First-principles data

## GeSi2 (space group P-3m1), As substituting for Ge, 1 in 8
PET-MAD-S 1.6 (machine-learned potential) results
substitution energy: 0.25 eV

## InGaSSe (space group R3m), Hg substituting for In, 1 in 7
PBE+D3(BJ) results
unit cell dimension a: 3.791 Å
c: 23.98 Å
average bond length at the dopant site (4 nearest neighbors): 2.668 Å
change in average atomic volume: -1.323 %

## AlGaIn₂As₄ (space group Cm), (010) surface, 6.3 Å slab
GGA-PBE results
ionization energy: 5.05 eV

## GaIn₃Se₃S (space group Pm)
DFT-LDA results
remark: doubtful: it includes the strain energy of another functional's geometry
ΔH_mix relative to In₃GaSe₄ (Pm) and In₃GaS₄ (Pm): -0.081 meV atom⁻¹

## Mg₄LaSi₃ (space group P4/mmm), substitutional germanium on the silicon site (Ge_Si) (8-fold site), substituted fraction x = 1/12
PBE+D3(BJ) results
density of states N(E) averaged over approximately EF ± 0.4 eV: 0.282 states/eV per atom

## SnWO₄ (space group Cmmm), (100) surface, 6.8 Å slab
RPBE results
remark: doubtful: it includes the strain energy of another functional's geometry
surface energy per unit area: 0.56 J/m²

## GaInNSb (space group P3m1)
DFT-LDA results
remark: doubtful
average electron speed at the Fermi level: 3.849 10⁵ m/s

## gamma′-Co₃Ti, (111) surface, 6.1 Å slab
GGA-PBEsol results
surface energy per unit area: 2.64 J/m²

## ordered Hf₀.₅Zr₀.₅O₂ (space group P2₁), (100) surface, 10.2 Å slab
GGA-PBEsol results
ionization energy: 7.34 eV

## FeAl₂Co₃ (space group P3̄m1)
GGA-PBE results
density of states N(E) averaged over approximately EF ± 0.4 eV: 0.421 states/eV per atom
spin polarisation near the Fermi level: 19.65 %
maximum spin magnetic moment on a single atom: 2.678 Bohr magnetons

## ordered MoSe₀.₅Te₁.₅ (space group P3m1), neutral molybdenum vacancy (V_Mo) (next to 3 Se and 3 Te), cell size N_atoms = 24
rev-vdW-DF2 results
average outward breathing displacement of the defect's nearest neighbours: -0.052 Å
max. displacement of host atoms: 0.127 Å

## PtSnS₄ (space group P2/m), two-dimensional (2D) nanosheet, 2-layer
SevenNet-l3i5+D3(BJ) (machine-learned potential) results
cleavage energy Ecl: 0.44 J/m²

## Ba2ZnWO6 (space group Fm-3m)
HSE06@PBE results
theoretical width of the largest electronic gap close to EF: 4.846 eV
theoretical HOMO-LUMO gap: 4.846 eV

## MnBe₃ (space group Pm3̄m), (111) surface, 5.6 Å slab
r²SCAN results
remark: doubtful: it includes the strain energy of another functional's geometry
surface energy per unit area: 2.73 J/m²

## lutetium nickel borocarbide (space group I4/mmm), neutral boron vacancy (V_B), cell size N_atoms = 30
r²SCAN results
density of states N(E) averaged over approximately EF ± 0.4 eV: 0.271 states/eV per atom

## LaB₂O₄Cl (space group P1̄), substitutional nitrogen on the oxygen site (N_O) (site 3 of 4), substituted fraction x = 1/16
GGA-PBEsol results
total magnetic moment per cell: 0.999 Bohr magnetons
maximum spin magnetic moment on a single atom: 0.543 Bohr magnetons